DFT results

When an ordered monolayer of the thiol C10H5F17S (R-SH → RS* + ½ H2, R = 1H,1H,2H,2H-perfluorodecyl) on bare Cu(111) substrate (coverage 2.6 molecules nm⁻², 1 per surface cell) is calculated with BEEF-vdW on rev-vdW-DF2 geometries (remark: this kind of calculation missed its lab check; without the metal adatoms that real thiolates bind; such changes were mostly too negative), the ΔΦ is -0.03 eV.
When an ordered monolayer of the phosphonic acid C12H27O3P (R-PO(OH)2 → RPO3H* + ½ H2, R = dodecyl) on bare Rh(111) (3.22 molecules per nm², 1 per cell) is calculated with optB88-vdW on rev-vdW-DF2 geometries (remark: this kind of calculation missed its lab check; such changes were mostly too negative; noisy by about 0.05 eV), the ΔΦ is -1.36 eV.
We ran r²SCAN+rVV10 on rev-vdW-DF2 geometries on an ordered monolayer of the phosphonic acid C4H11O3P (R-PO(OH)2 → RPO3* + H2, R = butyl) on bare Mo(110) substrate (coverage 4.09 molecules nm⁻², 2 per surface cell) (remark: this kind of calculation missed its lab check; such changes were mostly too negative) and found that its ΔΦ is -1.42 eV.
We ran rev-vdW-DF2 on an ordered monolayer of the thiol C4H10S (R-SH → RS* + H*, R = butyl, H* on a surface anion) on bare rutile SnO2(110) (3.11 molecules per nm², 2 per cell) (remark: this kind of calculation missed its lab check; sensitive to the slab's thickness; such changes were mostly too negative) and found that its Φ$_{coated}$ − Φ$_{uncoated}$ (step in E$_{vac}$ at zero band bending) is -1.37 eV.